According to PBEsol, Tl3SO3F3 in R3 has a volume of 22 Å^3/atom.
According to r2SCAN, C49 titanium disilicide has a DOS within ~0.2 eV of E_F of 0.247 states/eV per atom.
According to PBEsol, LuSiO in R-3m has a formation energy per atom of -2.2 eV/atom.
At the SCAN level, Cd3SbCl3 in Pm-3m shows a volume of 26 Å^3/atom.
At the HSE06 level, Tl2SeCl4Br2 in I4/mmm (-3% biaxial strain in the (001) plane) shows a calculated band gap of 3.0 eV.
At the r2SCAN+D3(BJ) level, C4H3Cl2NS in P21/c (at 6 GPa) shows a d_max from N to its first coordination shell of 1.363 Å and a relative volume change of -21.09 %.
At the PBEsol level, LuSbO4 in I41/amd shows a calculated minimum vertical band gap of 2.060 eV.
At the SCAN+rVV10 level, HfTaFe4 in P-3m1 shows a net magnetic moment μ of 1.3 μB/atom.